Formula & Symmetry & Theory & Incompressibility [GPa] \\
\hline
tetragonal SrRuP & P4/nmm & DFT (PBEsol) & 44 \\
triclinic TiAuCl$_{6}$ & P-1 & rVV10 & 27 \\
Sc2Ru3Pt & R-3m & SevenNet-l3i5 (machine-learned potential) & 186 \\
hexagonal La$_{2}$Ni$_{3}$Ge & P-6m2 & MACE-MPA-0 (machine-learned potential) & 81 \\